crystal, symmetry, functional, remark, "theoretical excess of the least direct gap over the band gap by G0W0, before the exciton [eV]"
trigonal ZrO2, P-3m1, G0W0@r²SCAN, -, 0.58
orthorhombic Li2GaAl3O4N2, Pmc21, G0W0@r²SCAN, -, 0.00
Mg3Si4H4Br6, P-3m1, G0W0@r²SCAN, -, 0.29
monoclinic Li2Mg5In2O9, Cm, G0W0@r²SCAN, -, 0.17
tetragonal ZnGa2GeP4, I-42m, G0W0@r²SCAN, -, 0.09
tetragonal H2SiCO, P4/m, G0W0@r²SCAN, -, 0.07
tetragonal MgAl2SiP4, I-42m, G0W0@r²SCAN, -, 0.00
ScAlO3 perovskite, Pnma, G0W0@r²SCAN, -, 0.15
orthorhombic CaHfO3, Pnma, G0W0@r²SCAN, -, 0.00
triclinic KTmZrSe4, P-1, G0W0@r²SCAN, 4f levels left out, 0.00
monoclinic Sc3RhS6, C2/c, G0W0@r²SCAN, -, 0.03
monoclinic Ca3Cd2O5, C2/m, G0W0@r²SCAN, -, 0.54
trigonal Cs2Ba2SrO4, P-3m1, G0W0@r²SCAN, -, 0.19
CrVO4-type InPO4, -, G0W0@r²SCAN, -, 0.30
rock-salt CaO, Fm-3m, G0W0@r²SCAN, -, 0.45
tetragonal BeMoO4, I-4, G0W0@r²SCAN, -, 0.18
O3-NaScO2, R-3m, G0W0@r²SCAN, -, 0.70
trigonal La2TeO6, P321, G0W0@r²SCAN, -, 0.00
cubic BaSnO3, Pm-3m, G0W0@r²SCAN, -, 0.46
monoclinic LiMgCdGaO4, Pc, G0W0@r²SCAN, -, 0.02
triclinic NdTiSbO6, P-1, G0W0@r²SCAN, 4f levels left out, 0.00